1. Cl4 Fe1 Li1 [I-4]: r²SCAN unit-cell parameter a 5.529 Å, unit cell dimension c 10.36 Å
2. Ca4Al3GaO10 [Cm]: MACE-MPA-0+D3(BJ) (machine-learned potential) bulk modulus B0 146 GPa
3. Mg3CdZn2O6 [C222]: r²SCAN unit-cell parameter a 4.670 Å, b 13.88 Å, unit cell dimension c 4.617 Å
4. Ta5 W4 [I4/mmm], (110)-oriented surface, slab thickness = 13.7 Å: HSE calculated band gap Eg 0.00 eV
5. Te2Se [R3m], neutral Se vacancy, 48-atom cell, Te-rich: TM (remark: doubtful: it includes the strain energy of another functional's geometry) E_f 0.90 eV
6. Ba2 O9 V3 [P2_1], substitutional lanthanum impurity at the barium site (La_{Ba}) (10-fold site), 1 out of 4: AM05 net spin magnetisation per cell 3 Bohr magnetons, largest atomic spin magnetic moment 1.369 Bohr magnetons
7. Ba2 O2 S2 Si1 [P2_1/m], substitutional chlorine impurity at the sulfur site (Cl_{S}) (5-fold site), 1 out of 8: M05-2X calculated widest DOS gap near the Fermi level EF 4.234 eV, calculated HOMO-LUMO energy gap ΔEHL 4.234 eV, net spin magnetisation per cell 1 Bohr magnetons, largest atomic spin magnetic moment 0.233 Bohr magnetons
8. Pt2Ni8Ga [C2/m], (001) surface, 10.9 Å film: HSEsol average DOS within approximately ±0.2 eV of the Fermi level 0.293 states/eV per atom, spin polarization ratio near the Fermi energy -16.65 %, largest atomic spin magnetic moment 0.968 Bohr magnetons
9. geikielite (MgTiO3) [R-3], Ag substituting for Ti, 1 in 8: TASK net spin magnetisation per cell 1 Bohr magnetons, largest atomic spin magnetic moment 0.338 Bohr magnetons
10. MgLaCuGa [F-43m], Ag substituting for Mg, 1 in 8: r²SCAN+SOC average DOS within approximately ±0.4 eV of the Fermi level 0.393 states/eV per atom
11. In6GaP6Sb [Cm], neutral Ga-on-In antisite (site 2 of 6), 42-atom cell: GGA-PBEsol (remark: doubtful: it relaxed to a cell whose proportions differ from the given one's by over 8%) calculated HOMO-LUMO energy gap ΔEHL 0.000 eV
12. Ag2MnSnS4 [I-42m]: AM05 average DOS within approximately ±0.4 eV of the Fermi level 0.143 states/eV per atom, spin polarization ratio near the Fermi energy 45.64 %, largest atomic spin magnetic moment 4.171 Bohr magnetons
13. As1 Au1 Te1 [Pca2_1], isolated sheet, 1-layer-thick film: HSE06+D3 calculated direct band gap 1.153 eV
14. Be1 Te1 [R-3m], substitutional selenium impurity at the tellurium site (Se_{Te}), 1 out of 26: DFT-LDA (remark: doubtful: it includes the strain energy of another functional's geometry) ΔE_sub -0.84 eV
15. C2 Ca2 Ni1 [P-3m1], (010)-oriented surface, slab thickness = 4.4 Å: HSE calculated band gap Eg 0.00 eV
16. Al2 Cu1 Pt3 [P4/mmm]: GGA-PBEsol average DOS within approximately ±0.2 eV of the Fermi level 0.308 states/eV per atom, isotropic shear modulus μ (Hill approximation) 74.99 GPa, polycrystalline Young's modulus (Hill) 201.0 GPa, elastic constant C11 326.4 GPa, elastic constant C12 132.7 GPa, elastic constant C13 178.1 GPa
17. ordered WS1.5Te0.5 [P2/m]: r²SCAN+D3(BJ)-ATM+SOC hole effective mass (harmonic mean over directions) 0.797 m0
18. Pt5 W1 [Cmmm], (010)-oriented surface, slab thickness = 17.6 Å: GGA-PBEsol workfunction 5.23 eV
19. VWCr2 [Fm-3m]: MACE-MPA-0 (machine-learned potential) lowest optical-branch frequency at the BZ center (negative for an imaginary mode) 227.3 1/cm
20. C1 Cr1 N1 Nb1 [R3m], (11-20)-oriented surface, slab thickness = 4.6 Å: HSE12s net spin moment 0.60 Bohr magnetons per atom
21. Hf1 O2 [Pbcn], (010)-oriented surface, slab thickness = 11.4 Å: GGA-PBEsol EA 2.86 eV; vs expt.: Hf1 O2 (phase not stated): electron affinity = 2.5 eV
22. Hf1 Mo6 Ta5 [Immm], (001)-oriented surface, slab thickness = 6.8 Å: GGA-PBEsol calculated band gap Eg 0.00 eV
23. In1 La2 Zn2 [P4/mbm], neutral antisite lanthanum on the indium sublattice (La_{In}), 30-atom supercell, referenced to the pure elements: WC (remark: doubtful: it includes the strain energy of another functional's geometry) E_f 1.34 eV
24. Ga2 In4 La1 Pd1 [P4/mmm], neutral carbon in an interstitial position (C_{i}), 32-atom host supercell: r²SCAN+D3(BJ) average DOS within approximately ±0.4 eV of the Fermi level 0.310 states/eV per atom
25. Au1 Nb1 Ru1 [Cmcm], (100)-oriented surface, slab thickness = 4.6 Å: HSE average DOS within approximately ±0.2 eV of the Fermi level 0.422 states/eV per atom
26. Cr5 Ir1 [P4/mmm]: SevenNet-l3i5 (machine-learned potential) isotropic shear modulus μ (Hill approximation) 44.97 GPa, polycrystalline Young's modulus (Hill) 125.3 GPa, elastic constant C11 239.4 GPa, elastic constant C12 158.4 GPa, elastic constant C13 181.9 GPa, elastic constant C33 237.2 GPa
27. AgNi2GaF8 [Cmmm], neutral F vacancy (4-fold site), 24-atom cell: HSE calculated widest DOS gap near the Fermi level EF 1.688 eV, calculated HOMO-LUMO energy gap ΔEHL 1.688 eV, net spin magnetisation per cell 7 Bohr magnetons, largest atomic spin magnetic moment 1.804 Bohr magnetons
28. As1 In7 P1 Sb5 [P1], substitutional selenium impurity at the antimony site (Se_{Sb}) (site 4 of 5), 1 out of 10: HSE calculated HOMO-LUMO energy gap ΔEHL 0.000 eV
29. Al1 La2 Mg1 [P4/mmm], substitutional silicon impurity at the aluminum site (Si_{Al}), 1 out of 8: PET-OMat-S (machine-learned potential) ΔE_sub -0.35 eV
30. Hf1 S2 Se2 V1 [C2/m]: HSE06+D3(BJ) calculated band gap Eg 0.00 eV
31. Al5 Co1 Hf1 [P4/mmm]: r²SCAN unit-cell parameter a 4.080 Å, unit cell dimension c 6.621 Å
32. La2FeGe4 [Amm2]: r²SCAN average DOS within approximately ±0.2 eV of the Fermi level 0.411 states/eV per atom, spin polarization ratio near the Fermi energy -21.75 %, largest atomic spin magnetic moment 2.440 Bohr magnetons